DFT results

HSE12s+SOC run on BaRh2GeP in I4mm, (100) surface plane, 8.0 Å film finished: work function = 3.9 eV
r2SCAN run on La12Y3Sc in P4/mmm, neutral interstitial La (La_i), 32-atom cell, from the pure elements finished: formation energy = 1.2 eV
rev-vdW-DF2 run on K2NiF4-type distrontium ruthenate finished: density of states within about 0.4 eV of the Fermi level = 0.472 states/eV per atom
PBEsol run on Al6PAs5 in C2 finished: longitudinal speed of sound in a polycrystal = 6.059 km/s, transverse speed of sound in a polycrystal = 3.401 km/s, elastic Debye temperature = 399.6 K
r²SCAN+D3(BJ)-ATM run on Rb2CdF2Cl2 in I4/mmm finished: mean electron effective mass = 0.49 electron masses
HSE06 run on ordered AlAs0.5Sb0.5 in P3m1, (11-20) surface plane, 4.2 Å film finished: surface energy = 0.5 J/m²
HSE06 run on AuGaS2 in Cc, (010) surface plane, 16.8 Å film finished: mean distance to the nearest neighbour = 2.278 Å, distance between the film's outermost nuclei = 16.62 Å, shortest distance between two atoms = 2.147 Å
r2SCAN run on ordered HfSe1.5Te0.5 in P3m1, substitutional P on the Te site (P_Te) (site 1 of 2), 1 in 8 (remark: doubtful: it includes the strain energy of another functional's geometry) finished: substitution energy = 0.9 eV